Simulation summary

compound & space group & case & method & remark & result \\
\hline
β-Ga$_2$O$_3$ (C2/m) with substitutional P_Ga at a concentration of 3.2×10²¹ cm⁻³ (8.33% of Ga sites) & - & ordered array of neutral impurities, 4 nearest-neighbor O, pure host's r2SCAN lattice, local symmetry C$_s$, spin-orbit coupling neglected & DFT-r2SCAN & not checked against measurements; another form is close in energy, and other methods may prefer it & conduction band velocity normalized to the undoped band's at the level one electron per dopant would reach (corrected for the dopant array's band folding) 0.92; fraction of spectral weight remaining in the unfolded conduction band at the one-electron-per-dopant filling level 81 %; P contribution to the conduction band at the energy reached by filling it with one electron per dopant 2.9 %; conduction-band character from the original atom on the dopant site before substitution, at the one-electron-per-dopant Fermi level 3.6 % \\
ZrN (zirconium mononitride) & Fm$\bar{3}$m, cubic & O interstitial migration, highest-lying saddle configuration for diffusion in 3D, oxygen neighboured by 4 Zr and 2 N, host nitrogen dislodged from lattice sites & DFT-r2SCAN & - & q$_{Bader}$(O) -1.30 e; volume of the O atom's Bader basin 9.1 Å^3 \\
reaction Ru(dmbd)(CO)3* → Ru(dmbd)(CO)2* + CO* on Ru(0001) precovered with 3.8 CO per nm² & - & 1.59 nm² cell, dmbd: 2,3-dimethylbutadiene & harmonic transition-state theory on RPBE//rev-vdW-DF2 & a ligand is bound by another atom than usual; an adsorbed state may be short-lived; may be too fast, as any rise to the separated fragments isn't counted & log10 of the forward rate constant in s⁻¹ at 200 °C 13.0; log10 of the forward rate constant in s⁻¹ at 300 °C 13.1; log10 of the forward rate constant in s⁻¹ at 400 °C 13.1 \\
wurtzite AlN & P63mc & Ge on Al's site next to interstitial N, charge +1, spin 1/2, about Cs symmetry, nucleus: Ge with 4 N at 1.83 to 1.86 Å, part of the defect, 1.83 Å from the atom with the most spin & r2SCAN on HSE06 geometries & - & e²qQ/h of ⁷³Ge -19.7 MHz; site spin magnetisation (Voronoi-cell integration) -0.006 electrons \\
amorphous Ga-Zn oxide (Ga:Zn = 5:1) & - & Ga atom (bonded to 5 O; 3.20 Å from the defect) at interstitial H (charge -1; as a hydroxyl; nearest metals Ga at 2.4 Å, Ga at 2.6 Å, Zn at 2.7 Å, Ga at 3.0 Å and Ga at 3.2 Å) & DFT-r2SCAN & not checked against measurements; a learned potential made the glass; metals trap two of the electrons; includes a lasting rearrangement of the glass; without the cell's charged background, about 0.2 eV higher per unit of positive charge; with the core hole its sign may differ & Ga 1s binding energy shift in the initial-state approximation, relative to the Ga mean in the pristine film -0.36 eV; initial-state contribution to the Ga 1s binding energy shift, referenced to the same atom with no defect present -0.08 eV \\
zinc-blende GaAs & F-43m & Si on Ga's site next to a vacancy of As, charge 0, Cs symmetry, atom: the defect's Si, with 3 As as neighbours & DFT-r2SCAN & - & highest single-atom vibrational wavenumber with all other atoms frozen 280 cm⁻¹; Einstein-oscillator wavenumber ν̃_E for one atom vibrating along its second-stiffest axis in an otherwise rigid lattice 271 cm⁻¹; Einstein wavenumber along the softest principal axis (all other atoms fixed) 246 cm⁻¹ \\
H-covered C(111) diamond & - & neutral As atom on C's site, 0.88 nm² slab cell & r2SCAN+rVV10 & a carrier lies partly on the slab's underside; its electronic state is in doubt & As Bader charge, second atomic layer 1.59 e; net Bader charge on the As atom in the third atomic layer 1.65 e; Bader charge of the As atom in the fourth atomic layer 1.71 e; Bader charge of the As atom (in the eighth atomic layer) 1.72 e \\
4H-silicon carbide & - & $\mathrm{Mg_{Si}}$-$\mathrm{O_{C}}$ complex, 4H polytype, charge -1, spin 1/2, on the hexagonal site of C and the quasi-cubic site of Si, about Cs symmetry, nucleus: Si with 4 C at 1.89 to 1.90 Å, 2.7 Å from the atom with the most spin & DD-PBE0 on HSE06 geometries & the isotropic part lacks core polarization & Si-29 contact hyperfine constant -37.7 MHz; ²⁹Si anisotropic hyperfine parameter b (with A∥ = a + 2b) -1.59 MHz \\